Within ωB97X-D3(BJ), the transition state for conversion of VCl4 and N2H4 into V(NH2NH)Cl3 and HCl by homogeneous vapor-phase protonolysis (doublet pathway) is found to have a breaking V–Cl bond length of 3.68 angstrom, a Mayer bond index of the breaking V···Cl bond of 0.06, a breaking H–N bond length of 1.15 angstrom, a Mayer bond index of the breaking H···N bond of 0.61, a distance between the V and N atoms of the bond being made of 1.97 angstrom and a forming-bond V-N Mayer BO of 1.36.

Within PBEsol ΔSCF on r²SCAN+rVV10 geometries, a surface Ti atom (bonded to 8 Si, and to 5 C of the adsorbate; 0.4 Å above the adsorbate-free surface's top heavy atom) beside intact adsorbed HfCp(NMe2)3 on clean (001) face of TiSi2 in the C54 structure (adsorbate coverage of 0.64 per nm²) (remark: its lab check passed, but had no case like this; the thin slab distorts; the surface is metastable, as it has a lower form; partly dissociated, with a bond stretched by over 18%; its calibration, in a metal, may not carry over; at best metastable, as a reacted form is lower) is found to have an E_B(Ti 2p3/2) (E_F = 0, calibrated to one experimental line) of 454.23 eV.